First-principles data

We ran r²SCAN on a Ga atom (with a share of the trapped electrons; neighbours O at 1.89, 1.92 and 1.94 Å; nearest metal Zn at 2.46 Å; 1.58 Å from the defect) at an O vacancy holding one H (charge -1; as H on metal; the missing O was bonded to 1 Ga and 3 Zn; nearest metals Ga at 1.6 Å, Zn at 1.7 Å, Zn at 2.1 Å, Zn at 2.2 Å and Zn at 3.0 Å) in amorphous GaZnO_x (Ga/Zn = 1/5) (remark: such values missed their lab check; a learned potential made the glass; it may ionize in a larger cell; metals trap two of the electrons, and in HSE06 such forms are almost never as stable as charge +1) and found that its ⁷¹Ga quadrupole coupling C_Q (eQV_zz/h) is -18.4 MHz and its asymmetry ηQ of the quadrupole coupling tensor is 0.49.